formula, symmetry, system, functional, remark, magnetic moment per atom [μB/atom]
CoIr2(001) slab, C2/m, 12.0-Å-thick slab, r²SCAN, -, 0.79
U2AsN2(11-20) slab, P-3m1, 7.6-Å-thick slab, DFT-LDA, -, 0.44
GdCu, Pm-3m, -, HSEsol, -, 3.64
Al2Co3B2(100) slab, Cmmm, 4.4-Å-thick slab, GGA-PBEsol, -, 0.12
PbNiF6(10-10) slab, R-3, 6.0-Å-thick slab, r²SCAN, -, 0.25
NiCrP(010) slab, Pnma, 5.2-Å-thick slab, r²SCAN, not the ground state, 1.06
Ru5CrSi4(101) slab, P4/mmm, 8.5-Å-thick slab, MS0, not the ground state; doubtful, 0.26
Mn6CN2, P-31m, "(11-20) surface, 4.7 Å film", r²SCAN, -, 2.32
Fe4YSi2(100) slab, P42/mnm, 7.0-Å-thick slab, GGA-PBEsol, -, 0.58
Pt2CoFe, I4/mmm, -, r²SCAN, -, 1.47
RhMnTe, -, "(110) thin film, ca. 11 Å thick, in the ordered crystal's own setting, outermost Mn sites occupied by Cd", HSE, -, 0.80
NiFe4Mn(010) slab, Amm2, 7.1-Å-thick slab, DFT-LDA, -, 2.12
MnMoNbTa(110) slab, F-43m, 11.0-Å-thick slab, HSE, -, 0.42
Ni8Ir2Fe(100) slab, C2/m, 12.3-Å-thick slab, r²SCAN, -, 1.02
KGeVCl6(11-20) slab, P312, 6.5-Å-thick slab, r²SCAN, -, 0.22
Ni3Cu, Imm2, "(100) surface, 4.9 Å film", GGA-PBEsol, -, 0.47
Pt2FeTa(100) slab, I4/mmm, 5.7-Å-thick slab, v2-sregTM, -, 0.63
FeCoSi, Pnma, "(010) surface, 3.7 Å film", PBEsol+SOC, -, 1.13
Ni2W(10-10) slab, P6/mmm, 3.5-Å-thick slab, PBEsol+SOC, -, 0.49
Cu2Ag2TeO6, -, "(010) thin film, ca. 9 Å thick, in the ordered crystal's own setting, outermost Cu sites occupied by Zn", BEEF-vdW, -, 0.09
Mn3Ga2Al2, C2/m, "(100) surface, 12.1 Å film", HISS, -, 1.57
VAgSrTe3, P21/m, -, optPBE-vdW, -, 0.34
SmNbO4 (samarium niobate), C2/c, "(110) surface, 9.7-Å-thick slab", GGA-PBEsol, -, 0.83
AgRu5Y6, -, "(001) thin film, ≈7-Å-thick layer, film plane {110} in the underlying cubic frame, outermost Ru exchanged for Fe", r²SCAN, -, 0.59
quaternary Heusler SnCoRhMn(110) slab, -, 4.3-Å-thick slab, HSE, -, 1.54
Cu4Pd4Mn, -, "(110) thin film, ca. 11 Å thick, in the ordered crystal's own setting, outermost Cu sites occupied by Zn", r²SCAN, -, 0.51
Co4RuNi3Si3Ge, Pm, -, r²SCAN, -, 0.37
NiPdCo2, I-4m2, -, BLYP, -, 1.13
FeRuZrSc(110) slab, F-43m, 4.5-Å-thick slab, HSE03, -, 0.47
iron(III) vanadate-IV(001) slab, -, 7.1-Å-thick slab, r²SCAN, not the ground state, 0.83
FeSr2BaO5(010) slab, Immm, 5.8-Å-thick slab, GGA-PBEsol, -, 0.44
Ni2CoFe2Mn(110) slab, P4mm, 5.2-Å-thick slab, HSE, -, 2.26